Computed values

Q: What does SG4 give for the (100) surface of TaNb2C3 (P4/nmm) (6.3 Å film)?
A: The calculated band gap is 0.00 eV.

Q: What does GGA-PBEsol give for monoclinic Er$_2$Zr$_2$O$_7$ (C2/m)?
A: The calculated band gap is 0.61 eV.

Task: estimate the HSE result for a tetragonal ordered Hg$_{0.2}$Zn$_{0.8}$Te(100) slab (I-4m2) (film thickness 4.4 Å).
Answer: calculated band gap 2.54 eV

Task: estimate the r2SCAN+SOC result for a tetragonal BaMgAsF(100) slab (P4/nmm) (film thickness 10.9 Å).
Answer: calculated band gap 1.68 eV

Task: estimate the HISS result for a tetragonal MnFeAl$_2$(100) slab (I-4m2) (film thickness 5.4 Å).
Answer: calculated band gap 0.00 eV

Task: estimate the DD-RSH-CAM result for monoclinic Tl$_2$HfCl$_4$Br$_2$ (C2/m).
Answer: calculated band gap 5.11 eV

Q: What does r2SCAN-L give for cubic ReAl$_{12}$ (Im-3)?
A: The calculated band gap is 0.00 eV.

Q: What does TM give for a tetragonal LaPtAs(110) slab (I4$_1$md) (film thickness 7.4 Å) (remark: doubtful: the gap is so narrow that the bands may be crossed or inverted)?
A: The calculated band gap is 0.07 eV.